{"formula": "CH2C(CH2)NH2 adsorbed on Al-terminated NiAl(100)", "xc": "RPBE//rev-vdW-DF2", "remark": "the same calculation in rev-vdW-DF2 missed its lab check", "reaction energy to form it from the gases CH4, NH3 and H2 [eV]": 2.59}
{"formula": "near-interface N_O in SiO2/4H-SiC (polar faces)", "case": "0.9 Å into the amorphous SiO2 from interface 1, the Si face, (0001), of 4H-SiC against SiO2, at a site bonded to 2 Si, Fermi level at the VBM of 4H-SiC, against N2 molecules and O2 molecules", "xc": "HSE06 hybrid DFT", "remark": "one site in one model; its rebonding leaves an atom further out short of a bond; not converged with the cell's size; not checked against measurements", "formation energy, charge state +2 [eV]": 5.68}